Ag2InGaS4 [I-42m, No. 121] | r2SCAN | lattice thermal conductivity in its best direction at 300 K by the Boltzmann equation in r2SCAN: 1.37 W/(m K)
Mg3Al14O24 [Cm, No. 8] | r2SCAN | density: 3.61 g/cm³ | energy above competing phases: 21 meV/atom | cohesive energy: 6.27 eV/atom
Rb2CuTaTe4 [Fddd, No. 70] | r2SCAN | formation energy: -0.78 eV per atom
Sc2O3 [R-3c] | phonons at Γ and the response to a field (r2SCAN) | static permittivity, as AMSET was given it: 19.0 | polar phonon's effective energy: 86 meV
BaNi2Cu3 [Cmcm, No. 63] | r2SCAN | ratio of the second-greatest to the greatest of the three principal plasma energies: 0.88 | share of sunlight that a flat surface absorbs: 42 % | transmittance of daylight through a film 200 nm thick: 0.00 % | plasmonic quality −ε1/ε2 at 555 nm: 0.20 | reflectance at 555 nm: 55 % | contrast of the reflectance between polarisations at 555 nm: 8 points
spinel cadmium manganite | r2SCAN+U | formation energy: -1.85 eV per atom
Tl2SnTeSe4 [I4/mcm, No. 140] | an independent-particle absorption spectrum (r2SCAN+rVV10, shifted to HSE06's gap) | theoretical height of the onset of absorption above the band gap: 0.03 eV | birefringence at 589 nm: 1.753 | refractive index at 589 nm: 4.88
tetragonal Nb5Ge3 | r2SCAN, from the optical spectrum | plasma energy of the free electrons: 2.86 eV